r2SCAN+rVV10 gives the reaction Y-O + H2O → Y-OH + H-O of one molecule with one Y-O bond in amorphous Y2Si2O7 network (at one 2.37 Å bond picked as typical, with the attacked Y bonded to 7 O, and the leaving O to 1 Si and 2 Y at angles of 87° and 129° to the bond, in the product) (remark: a learned potential made the glass; other bonds change too; the attacked bond doesn't fully break) a d(Y–O) between the attacked and leaving atoms of 2.63 Å, a distance from the molecule-derived O to the attacked Y site of 2.43 Å, an O–H distance (O from the molecule, H the transferred atom) of 2.73 Å and a leaving O–transferred H separation of 0.98 Å.